Compound	Symmetry	Case	Functional	Frequency at 50% cumulative lattice thermal conductivity [cm⁻¹]	Frequency at 90% cumulative lattice thermal conductivity [cm⁻¹]
MgAlCrO4	Imma	at 600 K	r²SCAN+U	108	303
barium indium tantalate (Ba2InTaO6)	Fm-3m, no. 225	absolute temperature 300 K	r²SCAN	83	269
Ca8 Cl1 P5	I-4, no. 82	absolute temperature 300 K	r²SCAN	59	219
CuNb2O6	P-1	at 600 K	r²SCAN	80	347
Cd8Te7Se	F-43m	at 300 K	r²SCAN+rVV10	23	52
CrPSe2S2	C2/m	at 300 K	r²SCAN+rVV10	42	82
O3 Sm1 Ti1	Pnma, no. 62	absolute temperature 600 K	r²SCAN+U	63	296
Li5AlO4	Pmmn	at 600 K	r²SCAN	111	297
D022 vanadium trialuminide	-	absolute temperature 300 K	r²SCAN	216	312
K1 Li1 O5 Si2	P21, no. 4	absolute temperature 600 K	r²SCAN	153	663
zinc silicon diarsenide (ZnSiAs2)	R3m, no. 160	absolute temperature 600 K	r²SCAN	51	129
Hg1 Na4 P2	R-3m, no. 166	absolute temperature 300 K	r²SCAN+rVV10	38	154
Al1 Co1 Ga1 O4	P41, no. 76	absolute temperature 300 K	r²SCAN+U	76	135
Ca1 Ge1 O6 W1	P-31c, no. 163	absolute temperature 300 K	r²SCAN	60	139
ZnAl2S4	I-4	at 600 K	r²SCAN	52	90
LiSrP	P63/mmc	at 300 K	r²SCAN	64	181